Calculated properties

Crystal; Symmetry; System; Method; Remark; Result; measured
CuPtSb; F-43m; -; DFT-LDA; -; atomic volume 18 Å^3/atom; -
Rb3AsSe4; I-43m; -; PET-OMAD-S (machine-learned potential); without LO-TO splitting; top zone-centre optical mode 268 cm^-1; -
ordered Ba0.5Sr0.5; P-6m2, hexagonal; -; GGA-PBEsol; -; "ρ0λ within the basal plane 37.89 10⁻¹⁶ Ω m²; (ρλ)_c 22.43 10⁻¹⁶ Ω m²"; -
Al4Co5Sn; P4/mmm, tetragonal; -; MACE-MPA-0 (machine-learned potential); without LO-TO splitting; top zone-centre optical mode 363 cm^-1; -
Ta3MoV2C6; P4mm; -; GGA-PBEsol; -; "density of states N(E) averaged over approximately EF ± 0.4 eV 0.479 states/eV per atom; Hill shear modulus 214.1 GPa; E_VRH 529.0 GPa; elastic stiffness constant C11 611.2 GPa; elastic stiffness constant C12 253.1 GPa; elastic stiffness constant C13 135.2 GPa"; -
AlGa2N3; Imm2; -; PET-OMAD-S (machine-learned potential); without LO-TO splitting; top zone-centre optical mode 689 cm^-1; -
GeNiO6Y2; R-3, rhombohedral; -; r²SCAN; -; ΔEf -2.7 eV atom⁻¹; -
Sn3S2Se4; Cm; +1.5% biaxial strain in the (001) plane; PET-OMat-S+D3(BJ) (machine-learned potential); -; "E_strain 2.169 meV atom⁻¹; mean in-plane stress σ∥ (positive = tensile) 0.879 GPa"; -
Br3INV; P-1, triclinic; -; rVV10; -; compression modulus 16 GPa; -
CoMn2Zn; P4mm, tetragonal; -; r²SCAN; -; "density of states N(E) averaged over approximately EF ± 0.2 eV 0.745 states/eV per atom; average band velocity magnitude at EF 2.686 10⁵ m/s; near-EF spin polarization -49.47 %; largest local magnetic moment (spin contribution) 3.960 Bohr magnetons"; -
zinc sulfide; P63mc, hexagonal; uniaxial [1-100] strain of +1%, laterally clamped; HSE; -; "calculated minimum direct band gap 3.224 eV; E_strain 0.772 meV atom⁻¹; uniaxial stress σ (positive in tension) 1.242 GPa"; unstrained ZnS (zincblende, F-43m): band gap 3.68 eV (300 K)
AlRuY2; P4/mmm, tetragonal; -; GGA-PBEsol; without LO-TO splitting; top zone-centre optical mode 237 cm^-1; -
AlCoRhNi; Pmmm; -; HISS; doubtful; atomic volume 13 Å^3/atom; -
ordered OsSi0.75Ge0.25; R3, rhombohedral; in the unit cell of V4Si3Ge; HSE; -; calculated minimum direct band gap 1.169 eV; -
Fe4PdZr; F-43m, cubic; -; MACE-MPA-0 (machine-learned potential); -; min. optical phonon freq. at Γ (imag. as negative) 123.5 cm^-1; -
Hf5Te; C2/m, monoclinic; -; MACE-MPA-0 (machine-learned potential); doubtful: it relaxed to a cell whose proportions differ from the given one's by over 8%; ΔEf -0.1 eV atom⁻¹; -